A surface Al atom (bonded to F and 4 O, and to F of the adsorbate; 3.3 Å below the adsorbate-free surface's top heavy atom) beside intact adsorbed BF3 on amorphous Al2O3 with 7.2 F per nm² (coverage 0.90 per nm²) was studied in HSE06 ΔSCF on r²SCAN+rVV10 geometries (remark: its lab check passed, but had no case like this; one small patch, and a learned potential made the glass; the surface is metastable, as it has a lower form; its calibration, in a metal, may not carry over; a bond of the surface opens), where its core-level Al 2p3/2 binding energy (from the vacuum level of the adsorbate-free surface, calibrated to one measured line) equals 81.56 eV.
An Al atom (in C2H6Al; bonded to 2 C, and to 2 N of the surface) of the adsorbed product of the step N-H* + AlMe3 → N-AlMe2* + CH4 on AlN(101̄0) surface with every topmost Al capped by one NH₂ and every topmost N by one H (coverage 1.08 per nm²) was studied in HSE06 ΔSCF on r²SCAN+rVV10 geometries (remark: its lab check passed, but had no case like this; its calibration, in a metal, may not carry over; the product may have lower forms), where its core-level Al 2p3/2 binding energy (from the vacuum level of the adsorbate-free surface, calibrated to one measured line) equals 77.13 eV.
Within HSE06 ΔSCF on r²SCAN+rVV10 geometries, an Al atom (in C4H10AlO; bonded to O and C, and to Si of the surface) of the adsorbed product of the step Si-H* + AlMe2(OiPr) → Si-AlMe(OiPr)* + CH4 on Si(100)-(2×1):H with H–Si–Si–H dimers (coverage 0.85 per nm²) (remark: its lab check passed, but had no case like this; its calibration, in a metal, may not carry over; the product may have lower forms) is found to have a core-level Al 2p3/2 binding energy (from the vacuum level of the adsorbate-free surface, calibrated to one measured line) of 78.17 eV.
An Al atom (in CH3AlCl; bonded to C and Cl, and to 3 Rh of the surface) of reacted AlMe2Cl (split into CH3AlCl (on Rh) and CH3 (on Rh)) on clean Rh(111) surface (coverage 1.01 per nm²) was studied in PBEsol ΔSCF on r²SCAN+rVV10 geometries (remark: its lab check passed, but had no case like this; its calibration, in a metal, may not carry over; other products may be lower), where its core-level Al 2p3/2 binding energy (from the Fermi level, calibrated to one measured line) equals 72.60 eV.
Within PBEsol ΔSCF on r²SCAN+rVV10 geometries, a surface Al atom (bonded to 6 Ni and 4 Al, and to O of the adsorbate; 0.1 Å above the adsorbate-free surface's top heavy atom; one of 2 alike) beside intact adsorbed CF3COOH on NiAl(110) (clean surface) (coverage 1.08 per nm²) (remark: its lab check passed, but had no case like this; its calibration, in a metal, may not carry over) is found to have a core-level Al 2p3/2 binding energy (from the Fermi level, calibrated to one measured line) of 72.70 eV.
An Al atom (in C2H11AlHfN3; bonded to 2 N and 2 C) of the adsorbed product of the step Hf-N-H* + AlMe3 → Hf-N-AlMe2* + CH4 (earlier: HfCl4 binds at N-H and loses Cl as HCl, then NH3 replaces the grafted group's Cl with NH2, releasing HCl (three times)) on β-Si₃N₄ (0001) facet functionalized with NH₂ at 6.0/nm² and NH at 6.0/nm² (coverage 0.67 per nm²) was studied in PBEsol ΔSCF on r²SCAN+rVV10 geometries (remark: its lab check passed, but had no case like this; its calibration, in a metal, may not carry over; the product may have lower forms), where its core-level Al 2p3/2 binding energy (from the vacuum level of the adsorbate-free surface, calibrated to one measured line) equals 75.79 eV.
Within RPBE ΔSCF on r²SCAN+rVV10 geometries, an Al atom (bonded to 2 C and Cl, and to 2 Ni of the surface) of intact adsorbed AlMe2Cl on clean NiSi(010) slab (Miller indices referred to the Pnma cell with b shortest) (coverage 0.89 per nm²) (remark: its lab check passed, but had no case like this; the thin slab distorts; the surface is metastable, as it has a lower form; its calibration, in a metal, may not carry over; at best metastable, as a reacted form is lower) is found to have a core-level Al 2p3/2 binding energy (from the Fermi level, calibrated to one measured line) of 73.20 eV.
Within HSE06 ΔSCF on r²SCAN+rVV10 geometries, an Al atom (bonded to 3 C, and to O of the surface) of intact adsorbed AlEt3 on amorphous SiO₂ with 4.1 Si-CH₃ groups/nm² (coverage 0.69 per nm²) (remark: its lab check passed, but had no case like this; one small patch, and a learned potential made the glass; its calibration, in a metal, may not carry over; at best metastable, as a reacted form is lower) is found to have a core-level Al 2p3/2 binding energy (from the vacuum level of the adsorbate-free surface, calibrated to one measured line) of 76.92 eV.